Calculated properties

At the r2SCAN level, the (301) face of tetragonal Pt8Zr [I4/mmm, #139] shows a γ_surf of 1.81 J/m2. According to LDA, the (10-12) face of hexagonal CaGa5 [P6/mmm, #191] has a γ_surf of 0.62 J/m2. According to r2SCAN+rVV10, the (21-32) face of hexagonal Al5Ba [P6/mmm, #191] has a γ_surf of 0.93 J/m2. According to r2SCAN, the (100) surface of VTc [Pm-3m] has a γ_surf of 3.61 J/m2. At the r2SCAN level, the (100) face of monoclinic IrSeSn [P21, #4] shows a γ_surf of 0.95 J/m2. According to r2SCAN, the (10-11) face of rhombohedral AlFe8 [R-3, #148] has a γ_surf of 2.50 J/m2. According to r2SCAN, the (100) face of tetragonal Fe4Si7Ta4 [I4/mmm, #139] has a γ_surf of 2.11 J/m2. According to r2SCAN, the (001) face of orthorhombic Ag2S4SnSr [I222, #23] has a γ_surf of 0.33 J/m2. According to r2SCAN+rVV10, the (001) face of tetragonal GaNiZn [I4/mmm, #139] (non-spin-polarized) has a γ_surf of 1.22 J/m2. According to r2SCAN, the (100) surface of Zr6Rh7Al16 [Fm-3m] has a γ_surf of 2.03 J/m2. According to r2SCAN+rVV10, the (11-23) face of rhombohedral BiPbSbZn [R3m, #160] has a γ_surf of 0.52 J/m2. At the PBEsol level, the (100) face of orthorhombic Ge3In2Mg3 [Pnma, #62] shows a γ_surf of 0.54 J/m2. According to r2SCAN, the (102) face of monoclinic Al3Cr4Mg4S16Sc [P2/m, #10] has a γ_surf of 0.96 J/m2. According to r2SCAN, the (-111) face of monoclinic Al24CoGa7N32 [Cm, #8] has a γ_surf of 2.31 J/m2. At the r2SCAN level, the (010) surface of Ta4Ga2N [Pbam] shows a γ_surf of 2.20 J/m2. At the r2SCAN level, the (101) face of orthorhombic C4N4PtRb2 [Imma, #74] shows a γ_surf of 0.15 J/m2.